## NbWSTe3 in #156
vdW-DF-cx results
electronic density of states near the Fermi level (within about 0.2 eV): 0.742 states/eV per atom

## θ-TaN
r2SCAN+rVV10 results
electronic density of states near the Fermi level (within about 0.2 eV): 0.028 states/eV per atom

## PtPdSTe in #160
DFT (LDA) results
electronic density of states near the Fermi level (within about 0.2 eV): 0.560 states/eV per atom
average Fermi velocity: 5.551 10⁵ m/s

## zinc blende GaBi, +1.6% [001] uniaxial strain
WC results
remark: doubtful: the k-mesh, or the interpolation on it, may be too coarse
electronic density of states near the Fermi level (within about 0.2 eV): 0.120 states/eV per atom

## Sr2CuSbO6 in Fm-3m, +2% uniaxial strain along [001]
DFT-r2SCAN results
electronic density of states near the Fermi level (within about 0.2 eV): 0.264 states/eV per atom
largest local magnetic moment (spin contribution): 0.000 μB

## LuNi2B2C in #139, +3.6% biaxial (110) strain at constant perpendicular cell length
optB88-vdW results
electronic density of states near the Fermi level (within about 0.2 eV): 0.518 states/eV per atom
E_strain: 36.84 meV per atom
average in-plane stress (σ_xx + σ_yy)/2 (tensile > 0): 14.24 GPa

## Hg2Mn3O5 in I4/mmm
DFT-PBEsol results
electronic density of states near the Fermi level (within about 0.2 eV): 0.381 states/eV per atom
spin polarization near the Fermi level: 23.75 %

## ScP2S4I in P4/mmm
SCAN results
electronic density of states near the Fermi level (within about 0.2 eV): 0.266 states/eV per atom

## MnFe2Pd in P-6m2, on the lattice of MnFe2Co
DFT-PBEsol results
electronic density of states near the Fermi level (within about 0.2 eV): 1.230 states/eV per atom
average Fermi velocity: 2.882 10⁵ m/s
largest local magnetic moment (spin contribution): 0.000 μB
spin polarization near the Fermi level: -24.76 %

## Pb2SbF in #123, in the Ba2SbF lattice
DFT-PBEsol results
electronic density of states near the Fermi level (within about 0.2 eV): 0.307 states/eV per atom
average Fermi velocity: 4.304 10⁵ m/s
modulus of rigidity (Hill average): 10.72 GPa
E_VRH: 25.84 GPa
elastic stiffness c11: 28.34 GPa
elastic stiffness c12: 19.64 GPa

## Sc2ZnSi in #123
DFT-PBE results
electronic density of states near the Fermi level (within about 0.2 eV): 0.735 states/eV per atom
average Fermi velocity: 2.860 10⁵ m/s

## FeCo2Ni in #187
DFT-PBE results
electronic density of states near the Fermi level (within about 0.2 eV): 1.108 states/eV per atom
average Fermi velocity: 2.575 10⁵ m/s
spin polarization near the Fermi level: -52.52 %
largest local magnetic moment (spin contribution): 2.208 μB

## Fe2Co2PtNi in Amm2, -1.2% biaxial strain in the (010) plane
DFT-PBEsol results
electronic density of states near the Fermi level (within about 0.2 eV): 0.890 states/eV per atom
spin polarization near the Fermi level: -44.61 %
largest local magnetic moment (spin contribution): 2.708 μB
E_strain: 2.990 meV per atom
average in-plane stress (σ_xx + σ_yy)/2 (tensile > 0): -3.480 GPa

## HfMoN2 in #187, +1.6% (10-10) biaxial strain
rSCAN results
electronic density of states near the Fermi level (within about 0.2 eV): 0.235 states/eV per atom
average Fermi velocity: 2.507 10⁵ m/s

## NbMoN2 in #187, pressure: 10 GPa
DFT-PBEsol results
electronic density of states near the Fermi level (within about 0.2 eV): 0.371 states/eV per atom

## WSbI in P-6m2
DFT-PBE results
electronic density of states near the Fermi level (within about 0.2 eV): 0.924 states/eV per atom

## Ti4Si3Ge in #10, +2% (100) biaxial strain
PBEsol+SOC results
electronic density of states near the Fermi level (within about 0.2 eV): 0.542 states/eV per atom

## CaLi2Si2 in I4/mmm, at 6 GPa
DFT (LDA) results
electronic density of states near the Fermi level (within about 0.2 eV): 0.287 states/eV per atom

## fluorite-type CoSi2, +1.5% biaxial (001) strain at constant perpendicular cell length
LDA (VWN) results
electronic density of states near the Fermi level (within about 0.2 eV): 0.366 states/eV per atom
average Fermi velocity: 7.154 10⁵ m/s

## Sc3CoC4 in #71, -2% [100] uniaxial strain
DFT (LDA) results
electronic density of states near the Fermi level (within about 0.2 eV): 0.388 states/eV per atom
E_strain: 3.611 meV per atom
uniaxial stress (+ tensile, − compressive): -5.420 GPa

## Y4Te2Se in R-3m
DFT-PBEsol results
electronic density of states near the Fermi level (within about 0.2 eV): 0.897 states/eV per atom

## GaAlNAs in #25, in the GaAlNP lattice
LAK results
electronic density of states near the Fermi level (within about 0.2 eV): 0.078 states/eV per atom

## TiMoC2 in #123
DFT-PBEsol results
electronic density of states near the Fermi level (within about 0.2 eV): 0.402 states/eV per atom
average Fermi velocity: 6.368 10⁵ m/s

## Ag3Cd3Sn2 in #25, shear strain of +0.75% between the [001] and [100] directions
PBE+D3 results
electronic density of states near the Fermi level (within about 0.2 eV): 0.312 states/eV per atom